hexagonal KZnAs (space group P6₃/mmc, no. 194) | DFT (r2SCAN) | exothermicity of the O₂ uptake reaction 5.62 eV per molecule | first-step gravimetric O₂ capacity 16.8 %
chalcopyrite ZnSiAs2 (space group I-42d) | DFT (r2SCAN) | exothermicity of the O₂ uptake reaction 8.62 eV per molecule | first-step gravimetric O₂ capacity 13.2 %
chalcopyrite BeSiP₂ | DFT (r2SCAN) | exothermicity of the O₂ uptake reaction 9.23 eV per molecule | first-step gravimetric O₂ capacity 16.2 %
orthorhombic AgSbS (space group Pnma, no. 62) | r2SCAN+rVV10 (remark: the crystal is unstable) | exothermicity of the O₂ uptake reaction 5.74 eV per molecule
orthorhombic ZnSiN2 (space group Pna21) | DFT (r2SCAN) | exothermicity of the O₂ uptake reaction 5.72 eV per molecule | first-step gravimetric O₂ capacity 39.5 %
chalcopyrite MgSnP₂ | DFT (r2SCAN) | exothermicity of the O₂ uptake reaction 9.24 eV per molecule | first-step gravimetric O₂ capacity 3.9 %
tetragonal Ga₂GeSe (space group I4̄2d, no. 122) | r2SCAN+rVV10 | exothermicity of the O₂ uptake reaction 7.18 eV per molecule | first-step gravimetric O₂ capacity 5.5 %
SrTiN2 (space group P4/nmm) | DFT (r2SCAN) | exothermicity of the O₂ uptake reaction 7.26 eV per molecule | first-step gravimetric O₂ capacity 19.6 %
chalcopyrite cadmium tin phosphide (space group I4̄2d, no. 122) | DFT (r2SCAN) | exothermicity of the O₂ uptake reaction 6.38 eV per molecule | first-step gravimetric O₂ capacity 38.2 %
hexagonal MgMoN₂ (space group P6₃/mmc, no. 194) | DFT (r2SCAN) | exothermicity of the O₂ uptake reaction 5.98 eV per molecule | first-step gravimetric O₂ capacity 10.8 %
rhombohedral InGaSeS₂ (space group R3m, no. 160) | r2SCAN+rVV10 (remark: the crystal is unstable) | exothermicity of the O₂ uptake reaction 5.43 eV per molecule
Y2SiSe (space group Cmcm) | r2SCAN+rVV10 (remark: the crystal is unstable) | exothermicity of the O₂ uptake reaction 12.19 eV per molecule
tetragonal MgBeSi₂P₄ (space group I4̄, no. 82) | DFT (r2SCAN) (remark: the crystal is unstable) | exothermicity of the O₂ uptake reaction 10.09 eV per molecule
tetragonal RbInTe₂ (space group I4/mcm, no. 140) | r2SCAN+rVV10 | exothermicity of the O₂ uptake reaction 4.54 eV per molecule | first-step gravimetric O₂ capacity 5.3 %
tetragonal NaGaTe₂ (space group I4/mcm, no. 140) | r2SCAN+rVV10 | exothermicity of the O₂ uptake reaction 5.93 eV per molecule | first-step gravimetric O₂ capacity 0.9 %
In2TeS4 (space group I-4) | r2SCAN+rVV10 (remark: the crystal is unstable) | exothermicity of the O₂ uptake reaction 4.28 eV per molecule
MgSnN2 (space group Pna21) | DFT (r2SCAN) | exothermicity of the O₂ uptake reaction 7.89 eV per molecule | first-step gravimetric O₂ capacity 9.4 %